First-principles data

Crystal, Space group, Method, Result
HoPtAs, P63/mmc, DFT-r2SCAN, average Bader volume of Ho 15.4 Å3; average Bader volume of Pt 23.3 Å3; average Bader volume of As 20.7 Å3
C2H9N4NaO3S, P-1, r2SCAN+rVV10, average Bader volume of Na 8.6 Å3; average Bader volume of C 8.2 Å3; average Bader volume of O 20.2 Å3; average Bader volume of N 11.7 Å3; average Bader volume of H 3.5 Å3; average Bader volume of S 29.3 Å3
Heusler Ni2NbAl, -, DFT-r2SCAN, average Bader volume of Ni 15.7 Å3; average Bader volume of Nb 13.4 Å3; average Bader volume of Al 7.8 Å3
La2Ir2Ga, C2/c, DFT-r2SCAN, average Bader volume of La 21.6 Å3; average Bader volume of Ir 24.7 Å3; average Bader volume of Ga 18.4 Å3
SrGa2O4, P21, DFT-r2SCAN, average Bader volume of Sr 17.6 Å3; average Bader volume of Ga 9.0 Å3; average Bader volume of O 16.4 Å3
Pt2Au7, P-62m, DFT-r2SCAN, average Bader volume of Pt 17.2 Å3; average Bader volume of Au 17.2 Å3
TiVO4, C2, r2SCAN+U, average Bader volume of Ti 6.9 Å3; average Bader volume of V 7.0 Å3; average Bader volume of O 13.4 Å3
K2Cm2Ti3O10, I4/mmm, DFT-r2SCAN, average Bader volume of K 18.6 Å3; average QTAIM atomic volume of Cm 16.6 Å3; average Bader volume of Ti 6.7 Å3; average Bader volume of O 12.9 Å3
Sc3Ir2Ag, P4/mmm, DFT-r2SCAN, average Bader volume of Sc 10.3 Å3; average Bader volume of Ir 25.1 Å3; average Bader volume of Ag 25.2 Å3
SrPb3, Pm-3m, DFT-r2SCAN, average Bader volume of Sr 20.2 Å3; average Bader volume of Pb 35.0 Å3
Co2NiRh, I-4m2, DFT-r2SCAN, average Bader volume of Co 10.5 Å3; average Bader volume of Ni 10.8 Å3; average Bader volume of Rh 14.9 Å3
RbSb(SO4)2, R32, DFT-r2SCAN, average Bader volume of Rb 26.5 Å3; average Bader volume of Sb 16.4 Å3; average Bader volume of S 3.6 Å3; average Bader volume of O 16.5 Å3
BaRhF5, P212121, DFT-r2SCAN, average Bader volume of Ba 23.0 Å3; average Bader volume of Rh 11.7 Å3; average Bader volume of F 12.9 Å3
La2AgSi2, P4/mbm, DFT-r2SCAN, average Bader volume of La 23.5 Å3; average Bader volume of Ag 26.7 Å3; average Bader volume of Si 24.6 Å3
Sc2PtAlS, P4/nmm, DFT-r2SCAN, average Bader volume of Sc 11.0 Å3; average Bader volume of Pt 33.8 Å3; average Bader volume of Al 7.9 Å3; average Bader volume of S 25.9 Å3
beta-WCl6, -, r2SCAN+rVV10, average Bader volume of W 10.7 Å3; average Bader volume of Cl 27.6 Å3